Computed values

β-CSi, W at the Si position (WSi), in its lowest form at each charge by DD-r2SCAN (remark: not checked against measurements) => (+/2+) charge transition level above the VBM 1.21 eV, rate of change with pressure of E_T − E_V for the (+2/+1) level 6 meV/GPa, pressure coefficient of E_C − ε(+2/+1) -8 meV/GPa
Ga-doped tetragonal (P42/nmc) Hf₀.₅Zr₀.₅O₂ with Ga on 12.5% of cation sites and compensating vacancies on 3.12% of O sites, clamped to the polar phase's (111) plane at +2% biaxial strain, in its own lowest orientation, one quasi-random Hf14Zr14Ga4O62 cell by r2SCAN+rVV10 (remark: not checked against measurements; the tetragonal cell is distorted, and is tetragonal only on average) => orientationally averaged ε_∞ 4.73
an isolated pair of neutral Te and Tl atoms, lowest electronic state found, classical scattering by the repulsive part of the potential, by centre-of-mass energy by scalar-relativistic CCSD(T) (remark: not checked against measurements) => σ_MT(E = 100 eV) 5.97 Å², σ_MT(E = 300 eV) 3.97 Å²
reaction Ir(EtCp)(cod)(g) + Al(C2H5)3(g) → IrAl(s) + cyclo[C(CCH2)CHCHCHCH](g) + 7 C2H4(g) + H2(g), cod: 1,5-cyclooctadiene by CCSD(T) with measured sublimation enthalpies and rev-vdW-DF2's formation energy of the solid => reaction enthalpy at 298 K 4.89 eV
amorphous HfO2 with 6.7 OH per nm², surface O atom (bonded to 3 Hf, and to Hf of the adsorbate; 3.7 Å below the adsorbate-free surface's top heavy atom; one of 2 alike) beside intact adsorbed HfF4, coverage 0.84 per nm² by HSE06 ΔSCF on r2SCAN+rVV10 geometries (remark: its lab check passed, but had no case like this; one small patch, and a learned potential made the glass) => O 1s core-level binding energy (CLBE, from the surface's pre-adsorption vacuum level, aligned to one measured peak) 535.00 eV, O 1s binding energy shift relative to the substrate peak 0.65 eV
bare Ru(0001) surface, tetrakis(ethylmethylamido)hafnium adsorbed on a full inhibitor layer of bis(dimethylamino)dimethylsilane (bound by SiMe2(NMe2)2 → SiC6H17N2* + ½ H2; 1.9 per nm²), less one molecule per cell,, 1.57 nm² cell, gas at 10 Pa by transition-state theory on rev-vdW-DF2//r2SCAN+rVV10 (remark: not checked against measurements; with estimated vibrations) => lg θ_eq for molecular adsorption at 250 °C, with no reactions considered -6.1
the gas-phase reaction ZrCp(OiPr)3 → ZrCp(OH)(OiPr)2 + propene by PBE0-D3(BJ) (remark: not checked against measurements) => one-step enthalpic barrier at 298 K 259.3 kJ/mol, ΔS‡ (298 K, 1 bar), one step -5 J/(mol K)
amorphous Al₂O₃ with 7.2 OH/nm², reaction MoCl5 → MoCl4* + Cl* at a full inhibitor layer of hexafluoroacetylacetone (enol) (bound by Hhfac + OH* → C5HO2F6* + H2O; 2.7 per nm²), 1.11 nm² cell, gas at 10 Pa by transition-state theory on HSE06-D3(BJ)//r2SCAN+rVV10 (remark: not checked against measurements; an unconfirmed saddle; one patch of a glass that a learned potential made; the slab has a lower form; with estimated vibrations) => k_B T² d ln k/dT for the reaction from the adsorbed state at 400 °C 2.09 eV, common logarithm of the forward reaction rate coefficient (per second, from the adsorbed state) at 400 °C -5.3, log10 of the site-normalised forward rate (s⁻¹) at 400 °C, reverse step neglected -15.4